HSE06 on r²SCAN geometries run on low-density a-InGaZnO4 (ρ = 5.53 g/cm³), H atom (of a hydroxyl; nearest O at 0.981 and 1.88 Å; its O has In at 2.08 Å (which has 4 O), In at 2.15 Å (5 O)) at an O vacancy holding two H (charge +2; as one H on metal and a hydroxyl; the missing O was bonded to 4 In; nearest metals In at 2.3 Å, In at 2.3 Å, In at 2.3 Å, In at 2.6 Å and Ga at 3.6 Å) (remark: such values missed their lab check, which had only other elements; a learned potential made the glass) finished: quadrupole coupling C_Q of ²H = 0.248 MHz, field-gradient asymmetry η = 0.06